* Ti₆Sn₂N (space group Fm3̄m): r2SCAN ΔE_f -0.71 eV atom⁻¹
* ZnMnO₂ (space group P3m1): r2SCAN ΔE_f -1.75 eV atom⁻¹
* CsLaO2 (space group R-3m): r2SCAN ΔE_f -2.80 eV atom⁻¹
* Cd₄OS₃ (space group I4̄2m): r2SCAN+rVV10 ΔE_f -0.86 eV atom⁻¹
* Tl₂Cu₂ZrTiTe₆ (space group C2/m): PBEsol ΔE_f -0.49 eV atom⁻¹
* Sr₅Cd₃Sb₃F₇ (space group P3): r2SCAN+rVV10 ΔE_f -2.62 eV atom⁻¹
* PbCd7Te8 (space group F-43m): r2SCAN+rVV10 ΔE_f -0.45 eV atom⁻¹
* SrNiTeO6 (space group P312): r2SCAN+rVV10 ΔE_f -1.71 eV atom⁻¹